First-principles data

pristine monoclinic HfO2(-111), surface Hf atom (bonded to 6 O, and to F of the adsorbate; 1.2 Å below the adsorbate-free surface's top heavy atom) beside intact adsorbed hexafluorobutadiene, coverage 0.76 per nm² by r²SCAN on r²SCAN+rVV10 geometries (remark: at best metastable, as a reacted form is lower) → Bader effective charge of hafnium in the ground state 2.66 e, Bader charge on Hf in the core-hole state, including the charge of the hole 2.79 e